DFT results

Compound; Space group; System; Functional; Remark; Result
4H-silicon carbide; -; B_Si-B_Si, 4H polytype, charge -1, C1 symmetry, local vibrational mode: the 5th highest of 5, mostly of atoms other than the defect's B and B, in a phonon gap; r2SCAN meta-GGA; its lab check passed, but had no case like this; "isotopic shift of the harmonic frequency on replacing both ¹¹B atoms of the defect with ¹⁰B 3.0 1/cm; change in harmonic vibrational frequency when carbon-13 replaces one carbon-12 atom 1.81 Å from the defect's boron -6.9 1/cm"
tungstenite (tungsten disulfide); P63/mmc, No. 194; H_i-Mo_W, 2H polytype, at the measured lattice, charge +1, Cs symmetry, local vibrational mode: the 2nd highest of 5; r2SCAN meta-GGA; -; "H→D isotope shift of the defect's harmonic vibrational frequency -461.2 1/cm; harmonic frequency ratio r = ω(H)/ω(D) for deuterium substitution of the defect's hydrogen 1.411"
HfZrO4 (HZO); Pc, No. 7; Ta_Hf-Si_Hf, polar orthorhombic phase, Hf and Zr in alternate (001) planes, charge +1, C1 symmetry, local vibrational mode: the highest of 3, mainly a stretch of O-Si; r2SCAN meta-GGA; its lab check passed, but had no case like this; "harmonic vibrational frequency shift on substituting ³⁰Si for the defect's ²⁸Si -10.0 1/cm; change in harmonic vibrational frequency on ¹⁸O labelling of one ¹⁶O lying 1.64 Å from the Si of the defect -30.7 1/cm"
zincblende aluminum arsenide; -; H_i-O_As, charge +2, Cs symmetry, local vibrational mode: the 5th highest of 7; r2SCAN meta-GGA; -; "H→D isotope shift of the defect's harmonic vibrational frequency -9.3 1/cm; harmonic frequency ratio r = ω(H)/ω(D) for deuterium substitution of the defect's hydrogen 1.022; harmonic ¹⁶O → ¹⁸O isotope shift for the defect O atom -6.0 1/cm"
diamond-cubic germanium; -; C_Ge-Bi_Ge, at the measured lattice, charge -1, C3v symmetry, local vibrational mode: the 2nd highest of 2; r2SCAN meta-GGA; "the structure may be metastable in r2SCAN; may depend on the cell's size and k-points"; harmonic vibrational frequency shift on substituting ¹³C for the defect's ¹²C -2.5 1/cm
wurtzite GaN; P63mc; Mn on Ga's site next to Si on Ga's site, charge +1, Cs symmetry, local vibrational mode: the 2nd highest of 8; r2SCAN meta-GGA; may lie within the host's longitudinal optical band; harmonic vibrational frequency shift on substituting ³⁰Si for the defect's ²⁸Si -6.4 1/cm
zincblende gallium arsenide; F-43m, No. 216; O_As-As_Ga, charge +1, C3v symmetry, local vibrational mode: the only one, 2-fold degenerate; r2SCAN meta-GGA; -; harmonic ¹⁶O → ¹⁸O isotope shift for the defect O atom -22.1 1/cm
rutile germanium dioxide; P42/mnm, No. 136; V_O-Si_Ge, charge +2, C2v symmetry, local vibrational mode: the only one, mainly a stretch of O-Si; r2SCAN meta-GGA; its lab check passed, but had no case like this; "harmonic vibrational frequency shift on substituting ³⁰Si for the defect's ²⁸Si -4.4 1/cm; change in harmonic vibrational frequency on ¹⁸O labelling of one ¹⁶O lying 1.66 Å from the Si of the defect -35.3 1/cm"
cubic yttrium oxide; -; Si_Y, charge +2, C1 but nearly C2 symmetry, local vibrational mode: the 2nd highest of 4; r2SCAN meta-GGA; its lab check passed, but had no case like this; "harmonic vibrational frequency shift on substituting ³⁰Si for the defect's ²⁸Si -9.3 1/cm; change in harmonic vibrational frequency on ¹⁸O labelling of one ¹⁶O lying 1.69 Å from the Si of the defect -3.6 1/cm"
wurtzite aluminum nitride; -; C_Al, charge 0, Cs symmetry, local vibrational mode: the highest of 3; r2SCAN meta-GGA; -; harmonic vibrational frequency shift on substituting ¹³C for the defect's ¹²C -24.6 1/cm